DFT results

Compound & Symmetry & System & Method & Result \\
\hline
Bi2 Ge2 Se5 & P-3m1, trigonal & (0001) surface & r2SCAN+D4 & IP 5.7 eV \\
C2 Hf1 Zr2 & C2/c, monoclinic & - & r2SCAN & magnetic moment per atom 0.0 μB/atom \\
Ge1 Sc4 Te4 & C2/m, monoclinic & - & HSE06 & calculated band-gap energy 0.0 eV \\
Ba2 Ni1 Zn1 & Amm2, orthorhombic & - & r2SCAN+rVV10 & density 5.08 g/cm3; E_hull (compound itself excluded from the hull) 101 meV per atom; cohesive energy per atom 2.79 eV per atom; density of states at the Fermi energy 0.68 per eV per atom \\